Crystal; Symmetry; Case; Method; Remark; Result
tetragonal W2BiAgO8; I-4; -; DFT (r2SCAN); -; "mean phonon frequency ⟨ω⟩ for Ag atoms 89 1/cm; mean phonon frequency ⟨ω⟩ for Bi atoms 81 1/cm; mean phonon frequency ⟨ω⟩ for W atoms 185 1/cm; mean phonon frequency ⟨ω⟩ for O atoms 434 1/cm"
monoclinic CsCOF3; P21/c; p-type carriers; r2SCAN with spin–orbit coupling; The holes are so heavy that they may hop rather than move in bands, which the calculation assumes; "Seebeck coefficient at 300 K and a carrier concentration of 1e+18 cm⁻³ 821 μV K⁻¹; Seebeck coefficient at 300 K and a carrier concentration of 1e+19 cm⁻³ 623 μV K⁻¹; Seebeck coefficient at 300 K and a carrier concentration of 1e+20 cm⁻³ 424 μV K⁻¹; Seebeck coefficient at 300 K and a carrier concentration of 1e+21 cm⁻³ 226 μV K⁻¹"
orthorhombic ScCuBaTe2Se; Cmcm; -; r2SCAN+rVV10; -; "one-dimensional r.m.s. amplitude of vibration of barium atoms at 298 K 0.104 Å; one-dimensional r.m.s. amplitude of vibration of copper atoms at 298 K 0.129 Å; one-dimensional r.m.s. amplitude of vibration of scandium atoms at 298 K 0.102 Å; one-dimensional r.m.s. amplitude of vibration of tellurium atoms at 298 K 0.094 Å; one-dimensional r.m.s. amplitude of vibration of selenium atoms at 298 K 0.094 Å"
monoclinic RbZnH2Se2O6Br; P2/c; -; DFT (r2SCAN); -; "rms displacement u_rms of Br along [100] at T = 298 K 0.151 Å; b-axis RMS displacement of Br at 298 K 0.135 Å; Br c-axis RMS displacement at 298 K 0.163 Å; rms displacement u_rms of O along [100] at T = 298 K 0.138 Å; b-axis RMS displacement of O at 298 K 0.154 Å; O c-axis RMS displacement at 298 K 0.132 Å"
CdZnTeSe; I212121; -; r2SCAN+rVV10; -; "one-dimensional r.m.s. amplitude of vibration of cadmium atoms at 298 K 0.140 Å; one-dimensional r.m.s. amplitude of vibration of zinc atoms at 298 K 0.129 Å; one-dimensional r.m.s. amplitude of vibration of tellurium atoms at 298 K 0.115 Å; one-dimensional r.m.s. amplitude of vibration of selenium atoms at 298 K 0.115 Å"
orthorhombic AuMgRbSe2; Cmme; evaluated at temperature T = 300 K; r2SCAN+rVV10; -; "lattice thermal conductivity 0.65 W/mK; monoisotopic lattice thermal conductivity 0.67 W/mK; lattice thermal conductivity of a polycrystal with 100 nm grains 0.59 W/mK; lattice thermal diffusivity 0.46 mm²/s; CV per unit volume 1.43 MJ/(m³ K); heat-capacity-weighted anharmonic linewidth-to-frequency ratio in percent 6.5"
hexagonal AlYCO; P63mc; evaluated at temperature T = 300 K; DFT (r2SCAN); -; "lattice thermal conductivity κL of an individual 100 nm crystallite along the a axis 11 W/mK; intragrain lattice thermal conductivity along b for a grain size of 100 nm 11 W/mK; lattice contribution to the thermal conductivity along c within one grain of size 100 nm 8.2 W/mK"
tetragonal FeBaAsF; P4/nmm; -; DFT (r2SCAN); without LO-TO splitting; maximum zone-center phonon frequency (no LO-TO splitting) 276 1/cm
tetragonal BeHg3Se4; I-42m; -; r2SCAN with spin–orbit coupling; The undoped crystal's own electrons and holes change the coefficient by 10 μV/K or more up to 10¹⁹ per cm³ at 600 K and up to 10¹⁹ at 900 K, and the second set's often at heavier doping and lower temperature too. Those values, of which some even have their sign reversed, hang on the gap, and on giving electrons and holes the same relaxation time. r2SCAN usually makes a gap too narrow. HSE06 gives these bands a gap of 0.71 eV; "intrinsic thermopower at 300 K with a scattering rate proportional to the density of states -378 μV K⁻¹; intrinsic thermopower at 600 K with a scattering rate proportional to the density of states -173 μV K⁻¹; intrinsic thermopower at 900 K with a scattering rate proportional to the density of states -113 μV K⁻¹"
orthorhombic CoAs2; Pnnm; p-type carriers; r2SCAN with spin–orbit coupling; The undoped crystal's own electrons and holes change the coefficient by 10 μV/K or more up to 10²¹ per cm³ at 300 K, up to 10²¹ at 600 K and up to 10²¹ at 900 K, and the second set's often at heavier doping and lower temperature too. Those values, of which some even have their sign reversed, hang on the overlap, and on giving electrons and holes the same relaxation time. r2SCAN can close a real gap. HSE06 gives these bands no gap; "Seebeck coefficient at 300 K and a carrier concentration of 1e+18 cm⁻³ -8 μV K⁻¹; Seebeck coefficient at 300 K and a carrier concentration of 1e+19 cm⁻³ -8 μV K⁻¹; Seebeck coefficient at 300 K and a carrier concentration of 1e+20 cm⁻³ -8 μV K⁻¹; Seebeck coefficient at 300 K and a carrier concentration of 1e+21 cm⁻³ -8 μV K⁻¹"
EuGe2-type SrGe2; -; -; r2SCAN with spin–orbit coupling; The undoped crystal's own electrons and holes change the coefficient by 10 μV/K or more up to 10²⁰ per cm³ at 300 K, up to 10²⁰ at 600 K and up to 10²⁰ at 900 K, and the second set's often at heavier doping and lower temperature too. Those values, of which some even have their sign reversed, hang on the overlap, and on giving electrons and holes the same relaxation time. r2SCAN can close a real gap. HSE06 gives these bands no gap; "intrinsic conductivity normalised by the relaxation time τ at 300 K 51 ×10¹⁸ per Ω m s; intrinsic conductivity normalised by the relaxation time τ at 600 K 55 ×10¹⁸ per Ω m s; intrinsic conductivity normalised by the relaxation time τ at 900 K 60 ×10¹⁸ per Ω m s"
trigonal Al2MgSi2; P-3m1; conduction electrons; HSE06 with spin–orbit coupling; -; "Seebeck coefficient at 600 K and a carrier concentration of 1e+18 cm⁻³ -30 μV K⁻¹; Seebeck coefficient at 600 K and a carrier concentration of 1e+19 cm⁻³ -30 μV K⁻¹; Seebeck coefficient at 600 K and a carrier concentration of 1e+20 cm⁻³ -37 μV K⁻¹; Seebeck coefficient at 600 K and a carrier concentration of 1e+21 cm⁻³ -61 μV K⁻¹"
Re4Si7; Cm; electrons; r2SCAN with spin–orbit coupling; The undoped crystal's own electrons and holes change the coefficient by 10 μV/K or more up to 10²⁰ per cm³ at 300 K, up to 10²⁰ at 600 K and up to 10²⁰ at 900 K, and the second set's often at heavier doping and lower temperature too. Those values, of which some even have their sign reversed, hang on the overlap, and on giving electrons and holes the same relaxation time. HSE06 gives these bands a gap of 0.25 eV; "Seebeck coefficient at 900 K and a carrier concentration of 1e+18 cm⁻³ -12 μV K⁻¹; Seebeck coefficient at 900 K and a carrier concentration of 1e+19 cm⁻³ -17 μV K⁻¹; Seebeck coefficient at 900 K and a carrier concentration of 1e+20 cm⁻³ -64 μV K⁻¹; Seebeck coefficient at 900 K and a carrier concentration of 1e+21 cm⁻³ -102 μV K⁻¹"
GdNiSb; F-43m; at 600 K; DFT (r2SCAN); -; "phonon frequency below which 50% of the heat is carried 72 1/cm; phonon frequency below which 90% of the heat is carried 135 1/cm"
hexagonal ZrBaSi3O9; P-6c2; p-type carriers; r2SCAN with spin–orbit coupling; -; "Seebeck coefficient at 600 K and a carrier concentration of 1e+18 cm⁻³ 766 μV K⁻¹; Seebeck coefficient at 600 K and a carrier concentration of 1e+19 cm⁻³ 567 μV K⁻¹; Seebeck coefficient at 600 K and a carrier concentration of 1e+20 cm⁻³ 369 μV K⁻¹; Seebeck coefficient at 600 K and a carrier concentration of 1e+21 cm⁻³ 174 μV K⁻¹"
SnSe2; R-3m; -; r2SCAN+rVV10; -; constant-volume specific heat capacity at 298 K 0.259 J/(g K)
orthorhombic ScTeO3F; Pnna; -; DFT (r2SCAN); -; calculated bandgap energy 3.74 eV
hexagonal Zr2N2S; P63/mmc; evaluated at temperature T = 300 K; DFT (r2SCAN); -; "phonon frequency below which 50% of the heat is carried for a grain size of 100 nm 135 1/cm; phonon frequency below which 90% of the heat is carried for a grain size of 100 nm 263 1/cm"
chalcopyrite-type NaPN2; -; -; DFT (r2SCAN); -; "wavenumber of the most intense Raman band 496 1/cm; area fraction of the most intense Raman line in per cent 86; Raman efficiency of the strongest peak 140 ×10⁻⁹ per cm per sr; Raman scattering efficiency dS/dΩ summed over all modes 170 ×10⁻⁹ per cm per sr; average electronic dielectric constant 3.78"
rhombohedral Pd3Ca2Ge; R-3m; conduction electrons; r2SCAN with spin–orbit coupling; The undoped crystal's own electrons and holes change the coefficient by 10 μV/K or more up to 10²¹ per cm³ at 300 K, up to 10²¹ at 600 K and up to 10²¹ at 900 K, and the second set's often at heavier doping and lower temperature too. Those values hang on the overlap, and on giving electrons and holes the same relaxation time; "maximum S²σ/τ at 300 K 2.4 ×10¹⁰ W/(m K² s); maximum S²σ/τ at 600 K 8.1 ×10¹⁰ W/(m K² s); maximum S²σ/τ at 900 K 13 ×10¹⁰ W/(m K² s)"
tetragonal Pt3PrB; P4mm; -; hybrid DFT (HSE06); -; "intrinsic conductivity normalised by the relaxation time τ at 300 K 340 ×10¹⁸ per Ω m s; intrinsic conductivity normalised by the relaxation time τ at 600 K 340 ×10¹⁸ per Ω m s; intrinsic conductivity normalised by the relaxation time τ at 900 K 340 ×10¹⁸ per Ω m s"
tetragonal TiCu4S4; I-42m; -; r2SCAN with spin–orbit coupling; -; intrinsic thermopower at 900 K with a scattering rate proportional to the density of states -542 μV K⁻¹
monoclinic InAgF4; P21/c; -; r2SCAN with spin–orbit coupling; "The undoped crystal's own electrons and holes change the coefficient by 10 μV/K or more up to 10¹⁸ per cm³ at 900 K, and the second set's often at heavier doping and lower temperature too. Those values hang on the gap, and on giving electrons and holes the same relaxation time. r2SCAN usually makes a gap too narrow. HSE06 gives these bands a gap of 2.61 eV; The holes are so heavy that they may hop rather than move in bands, which the calculation assumes"; intrinsic conductivity normalised by the relaxation time τ at 900 K 0.010 ×10¹⁸ per Ω m s
rhombohedral Bi2GeSe4; R-3m; conduction electrons; r2SCAN with spin–orbit coupling; The undoped crystal's own electrons and holes change the coefficient by 10 μV/K or more up to 10¹⁹ per cm³ at 600 K and up to 10¹⁹ at 900 K, and the second set's often at heavier doping and lower temperature too. Those values, of which some even have their sign reversed, hang on the gap, and on giving electrons and holes the same relaxation time. r2SCAN usually makes a gap too narrow. HSE06 gives these bands a gap of 0.33 eV; "Seebeck coefficient at 300 K and a carrier concentration of 1e+18 cm⁻³ -273 μV K⁻¹; Seebeck coefficient at 300 K and a carrier concentration of 1e+19 cm⁻³ -120 μV K⁻¹; Seebeck coefficient at 300 K and a carrier concentration of 1e+20 cm⁻³ -51 μV K⁻¹"
orthorhombic NbCuK2Se4; Fddd; -; r2SCAN+rVV10; -; "average second-order on-site IFC of K atoms 20 N/m; average second-order on-site IFC of Cu atoms 80 N/m; average second-order on-site IFC of Nb atoms 365 N/m; average second-order on-site IFC of Se atoms 121 N/m"
inverse spinel Zn2SnO4; Imma; -; DFT (r2SCAN); -; "one-dimensional r.m.s. amplitude of vibration of zinc atoms at 298 K 0.079 Å; one-dimensional r.m.s. amplitude of vibration of tin atoms at 298 K 0.061 Å; one-dimensional r.m.s. amplitude of vibration of oxygen atoms at 298 K 0.074 Å"
tetragonal Ba4RbSb3O; I4/mcm; conduction electrons; r2SCAN with spin–orbit coupling; The undoped crystal's own electrons and holes change the coefficient by 10 μV/K or more up to 10¹⁸ per cm³ at 900 K, and the second set's often at heavier doping and lower temperature too. Those values hang on the gap, and on giving electrons and holes the same relaxation time. r2SCAN usually makes a gap too narrow. HSE06 gives these bands a gap of 1.51 eV; "Seebeck coefficient at 300 K and a carrier concentration of 1e+18 cm⁻³ -708 μV K⁻¹; Seebeck coefficient at 300 K and a carrier concentration of 1e+19 cm⁻³ -510 μV K⁻¹; Seebeck coefficient at 300 K and a carrier concentration of 1e+20 cm⁻³ -311 μV K⁻¹; Seebeck coefficient at 300 K and a carrier concentration of 1e+21 cm⁻³ -106 μV K⁻¹"
cubic Cu3PO4; P-43m; -; r2SCAN with spin–orbit coupling; The undoped crystal's own electrons and holes change the coefficient by 10 μV/K or more up to 10²¹ per cm³ at 300 K, up to 10²¹ at 600 K and up to 10²¹ at 900 K, and the second set's often at heavier doping and lower temperature too. Those values, of which some even have their sign reversed, hang on the overlap, and on giving electrons and holes the same relaxation time. r2SCAN can close a real gap. HSE06 gives these bands a gap of 1.15 eV; "intrinsic carrier concentration at 300 K 3.6e+20 cm⁻³; intrinsic carrier concentration at 600 K 4.4e+20 cm⁻³; intrinsic carrier concentration at 900 K 5.6e+20 cm⁻³"
GaPO3Se; P1; -; DFT (r2SCAN); without LO-TO splitting; maximum zone-center phonon frequency (no LO-TO splitting) 1058 1/cm
Mg2HgSe3; Cc; holes; r2SCAN with spin–orbit coupling; -; "Seebeck coefficient at 600 K and a carrier concentration of 1e+18 cm⁻³ 676 μV K⁻¹; Seebeck coefficient at 600 K and a carrier concentration of 1e+19 cm⁻³ 478 μV K⁻¹; Seebeck coefficient at 600 K and a carrier concentration of 1e+20 cm⁻³ 285 μV K⁻¹; Seebeck coefficient at 600 K and a carrier concentration of 1e+21 cm⁻³ 114 μV K⁻¹"
orthorhombic SnSr2Se3; Immm; -; HSE06 with spin–orbit coupling; -; "a-axis Seebeck coefficient αa (undoped, T = 900 K) -533 μV K⁻¹; Sb (undoped, 900 K) -339 μV K⁻¹; undoped c-axis Seebeck coefficient at 900 K 271 μV K⁻¹"
BaTb2S4; Pnma; at 600 K; r2SCAN+rVV10; -; "median phonon group velocity (heat-carrying modes, κ_max direction) 1.8 km/s; median relaxation time of heat-carrying phonons along the highest-κ direction 5.5 ps"